compound & symmetry & case & functional & remark & result \\
\hline
RuV2O7 & C2/m & - & r2SCAN+rVV10 & - & calculated least direct gap 0.51 eV \\
WMoO2Cl4 & C2/m & - & r2SCAN+U+rVV10 & - & largest atomic moment 1.57 μB; magnetisation 0.00 T; lead of parallel spins over the best other order -17 meV per magnetic atom \\
ScLaSr2O5 & No. 6 & - & DFT (r2SCAN) & - & calculated band gap 3.2 eV \\
In2Ni9V & No. 123 & - & DFT (r2SCAN) & - & volume 12 Å³/atom \\
LaYHfSe5 & Cmc21 & - & r2SCAN+rVV10 & - & density 6.22 g/cm³; energy above competing phases 60 meV/atom; cohesive energy 5.55 eV/atom \\
NbCO4 & P21/c & - & r2SCAN+rVV10 & - & density 3.41 g/cm³; energy above competing phases 91 meV/atom; cohesive energy 6.45 eV/atom \\
ScTi5N6 & C2/m & - & DFT (r2SCAN) & - & formation energy -2.0 eV/atom \\
Al2Au2Zr & No. 129 & - & DFT (r2SCAN) & - & formation energy -0.5 eV/atom \\
BeHg7Se8 & No. 111 & - & r2SCAN+rVV10 & - & magnetic moment 0.0 μB/atom \\
VTa2O6 & No. 60 & - & DFT (r2SCAN) & - & density 8.17 g/cm³; energy above competing phases 16 meV/atom; cohesive energy 7.14 eV/atom \\
Ir3Ca & No. 164 & - & DFT (r2SCAN) & the magnetic order is undecided & largest atomic moment 0.28 μB; magnetisation 0.00 T; size of the spin polarisation at Fermi level 0.00 %; lead of parallel spins over the best other order -1 meV per magnetic atom \\
RhZn2BiO5 & No. 8 & - & r2SCAN+rVV10 & - & density 8.05 g/cm³; energy above competing phases 40 meV/atom; cohesive energy 4.23 eV/atom \\
Be2ZnSe3 & No. 36 & - & r2SCAN+rVV10 & - & magnetic moment 0.0 μB/atom \\
MnN2 & Fd-3m & - & DFT (r2SCAN) & - & volume 19 Å³/atom \\
AgAs2P & I-42d & (100) surface & r2SCAN+rVV10 & - & surface energy 0.5 J/m2 \\
CeHSe & No. 109 & - & DFT (r2SCAN) & the magnetic order is undecided & magnetic moment 0.3 μB/atom \\
AlGaSbSe & No. 164 & orbitals: Al Ga Sb Se & r2SCAN+rVV10 & - & share of Al s in the states at a free layer's Fermi level 3 %; share of Al p in the states at a free layer's Fermi level 5 %; share of Ga s in the states at a free layer's Fermi level 0.00 %; share of Ga p in the states at a free layer's Fermi level 16 %; share of Sb s in the states at a free layer's Fermi level 0.00 %; share of Sb p in the states at a free layer's Fermi level 72 % \\
PbPd5Co2SeS & No. 107 & double counting: fixed, bands: pbesol, kelvin: 600 & PBEsol+DMFT at 600 K with a fixed double counting, paramagnetic & - & paramagnet's gap by DMFT 0.0 eV; mass enhancement by DMFT 1.68; electronic heat capacity coefficient γ by DMFT, per formula unit 37.1 mJ/(mol K²); paramagnet's largest lasting local moment along one axis by DMFT 0.57 μB; largest instantaneous local moment along one axis by DMFT 1.54 μB \\
Mo9Si & No. 115 & - & DFT (r2SCAN) & - & density 9.63 g/cm³; energy above competing phases 87 meV/atom; cohesive energy 5.58 eV/atom; states at Fermi level 0.55 per eV per atom \\
AgNbO4 & P2/c & - & DFT (r2SCAN) & - & formation energy -1.6 eV/atom \\
(100) IrCaBaRaO6 surface & No. 216 & - & DFT (r2SCAN) & may be polar & surface energy 1.1 J/m2 \\
CrMo4TiZr2N3 & No. 123 & - & DFT (r2SCAN) & - & formation energy -1.0 eV/atom \\
(001) MgB2C2 surface & No. 64 & - & r2SCAN+rVV10 & - & work function 3.8 eV \\
Tl2Ni2O7 & Fd-3m & (211) surface, no spin & DFT (r2SCAN) & - & ionization potential 6.3 eV \\